First-principles data

crystal; space group; case; method; remark; result
cubic GaAs; F-43m; vacancy Frank partial, Burgers vector 1/3⟨111⟩, line along ⟨110⟩, fault plane (111), core structure: 5/7 ring, with every atom fourfold, dipole array with cores 17 Å apart; r²SCAN; "this method missed its lab check; the cell has little or no gap, so it may not be converged"; core energy above that of the lowest structure in r2SCAN (mean of the As and Ga cores) 0.202 eV/Å
hexagonal SiC; P6_3mc; 30° basal-plane Shockley partial, 4H polytype, Burgers vector 1/3⟨1-100⟩, line along ⟨11-20⟩, glide plane (0001), core structure: shuffle set, without the glide set's core column, dipole array with cores 17 Å apart; HSE06 on r2SCAN geometries; "the same calculation in r2SCAN missed its lab check; the cell has little or no gap, so it may not be converged; the structures' cores lie at unlike spacings"; core energy above that of the lowest structure in r2SCAN (mean of the C and Si cores) 0.947 eV/Å
cubic ZnTe; F-43m; 90° Shockley partial dislocation, Burgers vector 1/6⟨112⟩, line along ⟨110⟩, glide plane (111), core structure: glide set, unreconstructed, dipole array with cores 20 Å apart; r²SCAN; "this method missed its lab check; the structures' cores lie at unlike spacings"; core energy above that of the lowest structure in r2SCAN (mean of the Te and Zn cores) 0.009 eV/Å
hexagonal GaN; P6_3mc; undissociated basal screw dislocation, Burgers vector 1/3⟨11-20⟩, line along ⟨11-20⟩, core structure: glide set, reconstructed with a double period, dipole array with cores 16 Å apart; r²SCAN; this method missed its lab check; core energy above that of the lowest structure in r2SCAN 0.229 eV/Å